Computed values

- the gas-phase dissociation W(CO)5(PH3)⁻ → W(CO)4(PH3)⁻ + CO: ωB97M-V//ωB97X-D3(BJ) (remark: not checked against measurements; the ion is at best metastable) dissociation energy at 0 K 0.59 eV
- gas-phase dissociation HfF4(thf)⁺ (in loosely held pieces) → HfF3(thf) + F⁺, thf: tetrahydrofuran: ωB97M-V//ωB97X-D3(BJ) (remark: not checked against measurements) dissociation energy at 0 K 14.44 eV
- the gas-phase dissociation CoF⁻ → Co + F⁻: ωB97M-V//ωB97X-D3(BJ) (remark: not checked against measurements) dissociation energy at 0 K 2.95 eV
- the gas-phase dissociation Si(vinyl)F2⁻ → SiF2⁻ + C2H3: ωB97M-V//ωB97X-D3(BJ) (remark: not checked against measurements) dissociation energy at 0 K 3.61 eV
- the gas-phase dissociation RuO(OH)⁻ → RuO + OH⁻: ωB97M-V//ωB97X-D3(BJ) (remark: not checked against measurements; a ground state's spin is unsure) dissociation energy at 0 K 3.71 eV
- the gas-phase dissociation PtI2⁺ → PtI + I⁺: ωB97M-V//ωB97X-D3(BJ) (remark: not checked against measurements; unsure, as CCSD(T) disagrees; includes a large, rough spin-orbit shift; the ion may have a lower form) dissociation energy at 0 K 3.20 eV
- gas-phase reaction RuH(PF3)3⁻ → RuH(PF3)2⁻ + PF3: ωB97M-V//ωB97X-D3(BJ) (remark: not checked against measurements) dissociation energy at 0 K 2.32 eV
- gas-phase dissociation ZnCp⁺ → Zn + Cp⁺: ωB97M-V//ωB97X-D3(BJ) (remark: not checked against measurements; unsure, as CCSD(T) disagrees) dissociation energy at 0 K 1.50 eV
- the gas-phase dissociation SiCl3(OH)⁺ → SiCl3 + OH⁺: ωB97M-V//ωB97X-D3(BJ) (remark: not checked against measurements) dissociation energy at 0 K 7.35 eV
- gas-phase dissociation C2HF5⁻ (much stretched) → CF3⁻ + CHF2, parent molecule: pentafluoroethane: ωB97M-V//ωB97X-D3(BJ) (remark: not checked against measurements; the ion is at best metastable) dissociation energy at 0 K 1.47 eV
- gas-phase dissociation PMe2(OSiMe3)⁺ → PMe2⁺ + OSiMe3: ωB97M-V//ωB97X-D3(BJ) (remark: not checked against measurements) dissociation energy at 0 K 4.65 eV
- Ni(NH2)2⁺ → Ni(NH2)⁺ + NH2 (gas phase): ωB97M-V//ωB97X-D3(BJ) (remark: not checked against measurements; a ground state's spin is unsure; spin-contaminated) dissociation energy at 0 K 2.52 eV
- Cl⁻ + ZnCl dissociation channel of isolated ZnCl2⁻: ωB97M-V//ωB97X-D3(BJ) (remark: not checked against measurements) dissociation energy at 0 K 1.92 eV
- the gas-phase dissociation SiBr(OMe)⁻ → Si(OMe) + Br⁻: ωB97M-V//ωB97X-D3(BJ) (remark: not checked against measurements) dissociation energy at 0 K 1.23 eV
- AlH2(AsH3)⁺ → AlH2⁺ + AsH3 (gas phase): ωB97M-V//ωB97X-D3(BJ) (remark: not checked against measurements) dissociation energy at 0 K 1.53 eV
- gas-phase dissociation InMe(Me-amd)⁻ → InMe⁻ + Me-amd, Me-amd: N,N'-dimethylacetamidinato: ωB97M-V//ωB97X-D3(BJ) (remark: not checked against measurements) dissociation energy at 0 K 3.05 eV
- the gas-phase dissociation InCl2(OMe)⁻ → InCl(OMe)⁻ + Cl: ωB97M-V//ωB97X-D3(BJ) (remark: not checked against measurements) dissociation energy at 0 K 2.86 eV
- Cl⁻ + InCl(NC4H8) dissociation channel of isolated InCl2(NC4H8)⁻, ligand: pyrrolidino: ωB97M-V//ωB97X-D3(BJ) (remark: not checked against measurements) dissociation energy at 0 K 1.89 eV
- gas-phase dissociation SiHMe(OEt)2⁺ → SiMe(OEt)2 + H⁺: ωB97M-V//ωB97X-D3(BJ) (remark: not checked against measurements) dissociation energy at 0 K 8.15 eV
- gas-phase dissociation iBu⁺ (rearranged) → CH3CH(CH)CH3 + H⁺, parent molecule: isobutyl radical: ωB97M-V//ωB97X-D3(BJ) (remark: not checked against measurements) dissociation energy at 0 K 11.71 eV
- reaction WF5Cl⁺(g) → WF4Cl(g) + F⁺(g): ωB97M-V//ωB97X-D3(BJ) (remark: not checked against measurements) dissociation energy at 0 K 10.35 eV
- the gas-phase dissociation MoCpMe2⁺ → MoCpMe + CH3⁺: ωB97M-V//ωB97X-D3(BJ) (remark: not checked against measurements; a ground state's spin is unsure) dissociation energy at 0 K 5.87 eV
- AlCl2(NH2)⁻(g) → AlCl2(g) + NH2⁻(g): ωB97M-V//ωB97X-D3(BJ) (remark: not checked against measurements) dissociation energy at 0 K 4.47 eV
- bond cleavage in gaseous TaH2F2⁻ yielding TaHF2⁻ and a neutral H atom: ωB97M-V//ωB97X-D3(BJ) (remark: not checked against measurements; a ground state's spin is unsure) dissociation energy at 0 K 2.94 eV
- gas-phase dissociation Ir(hfac)⁻ → Ir + hfac⁻, hfac: hexafluoroacetylacetonato: ωB97M-V//ωB97X-D3(BJ) (remark: not checked against measurements; includes a large, rough spin-orbit shift; spin-contaminated) dissociation energy at 0 K 1.10 eV
- gas-phase dissociation As(vinyl)2⁻ → As(vinyl) + C2H3⁻: ωB97M-V//ωB97X-D3(BJ) (remark: not checked against measurements) dissociation energy at 0 K 3.64 eV
- reaction MoCl2(NH2)⁺(g) → MoCl(NH2)(g) + Cl⁺(g): ωB97M-V//ωB97X-D3(BJ) (remark: not checked against measurements) dissociation energy at 0 K 8.86 eV
- gas-phase dissociation MoCp(CO)(NO)⁺ → MoCp(NO) + CO⁺: ωB97M-V//ωB97X-D3(BJ) (remark: not checked against measurements; the double hybrid and the other functionals disagree; a ground state's spin is unsure; spin-contaminated) dissociation energy at 0 K 9.20 eV
- the gas-phase dissociation TiCl4(NH3)⁻ → TiCl4⁻ + NH3: ωB97M-V//ωB97X-D3(BJ) (remark: not checked against measurements; far from the other functionals) dissociation energy at 0 K 0.44 eV
- gas-phase dissociation InMeEt⁻ → InEt⁻ + CH3: ωB97M-V//ωB97X-D3(BJ) (remark: not checked against measurements) dissociation energy at 0 K 2.26 eV
- fragmentation of gaseous GeI⁺ to Ge⁺ and neutral I: ωB97M-V//ωB97X-D3(BJ) (remark: not checked against measurements) dissociation energy at 0 K 3.23 eV
- gas-phase dissociation Hf(CH2tBu)Cl3⁺ (rearranged) → Hf(CH2tBu)Cl2 + Cl⁺: ωB97M-V//ωB97X-D3(BJ) (remark: not checked against measurements) dissociation energy at 0 K 9.58 eV